Computed values

HSE06 hybrid DFT predicts that chlorine substituting for oxygen in amorphous InGaZnO4 generated with a cooling rate of 270 K/ps (at an O site originally bonded to Ga at 1.90 Å, Ga at 2.04 Å, In at 2.12 Å, In at 2.30 Å, Fermi level at the conduction band minimum, against ½Cl2 and ½O2) (remark: a learned potential made the glass; not checked against measurements; one site in one model; includes a lasting rearrangement of the glass) has a formation energy (charge +1) of 2.28 eV.
HSE06 ΔSCF on r2SCAN+rVV10 geometries predicts that a Zr atom (in C8H25N4Zr; bonded to 4 N, and to 2 O of the surface) of reacted Zr(NMe2)4 (turned into C8H25N4Zr (with H from the slab, on Hf and O)) on amorphous HfO2 with 6.7 OH per nm² (coverage 0.84 per nm²) (remark: not checked against measurements; one small patch, and a learned potential made the glass; other products may be lower; less sure for a transition metal in a compound) has a core-level Zr 3d5/2 binding-energy shift (relative to Zr bonded to 4 N in gaseous Zr(NMe2)4) of 0.69 eV.
r2SCAN+rVV10 predicts that a vacuum-separated Hf0.5Zr0.5O2 (111) slab containing 8 cation planes and constructed from the non-centrosymmetric orthorhombic structure (space group Pca2_1) (polar axis c, Hf and Zr in alternate planes, in-plane lattice relaxed, with areas as cut, bare) (remark: not checked against measurements; includes the effect of the field from its faces' net charge) has an excess energy per surface area (mean of both faces, relative to the crystal) of 1.743 J/m² and an energy relative to the bulk monoclinic (P21/c) phase of 347.3 meV per cation.
r2SCAN molecular dynamics gives one impact of a neutral 35 eV Ar atom on bare silicon (100) with p(2×2) dimer buckling (incident along the normal, on a line that passes 1.79 Å from Si at the top and 0.84 Å from Si 1.4 Å below the top, slab at 0 K) (remark: not checked against measurements; one trajectory, not a mean) a kinetic energy of the reflected Ar of 1.72 eV, a share of its energy that the reflected Ar keeps of 4.9 %, an exit angle of the reflected Ar (from the normal) of 37 degrees and a scattering angle of the reflected Ar (from its incident direction) of 143 degrees.
r2SCAN + Landauer transport gives the (41-53) twin interface in hcp Ru (remark: this method missed its lab check) a specific resistance of 0.655 fΩ m², a mean electron reflection probability of 50.6 % and a Landauer conductance per area of 0.7717 ×10¹⁵ S/m².
rev-vdW-DF2 predicts that the reaction CH3C(CH2)CH3* + O* → CH3C(CH2)CH2* + OH* on Mo(111) (remark: not checked against measurements) has a reaction energy (each species adsorbed separately) of 0.24 eV.
HSE06 ΔSCF on r2SCAN+rVV10 geometries predicts that an N atom (bonded to 3 Si, and to Si of the surface) of intact adsorbed trisilylamine on dried amorphous SiO2, with strained, exposed Si and 1.4 free OH per nm² (coverage 0.69 per nm²) (remark: not checked against measurements; one small patch, and a learned potential made the glass; the surface is metastable, as it has a lower form; at best metastable, as a reacted form is lower) has a core-level N 1s binding-energy shift (relative to N bonded to 3 Si in gaseous SiH3(NSi2H6)) of 1.55 eV.
ωB97X-D3(BJ) predicts that gaseous MoCl5(OMe2) (name: pentachloro(dimethyl ether)molybdenum) has a largest Cl-Mo-O angle of 179 degrees.